crystal  functional  density of states N(E) averaged over approximately E_F ± 0.4 eV [states/eV per atom]
Cr3Si-type Nb₃Al  AM05  1.277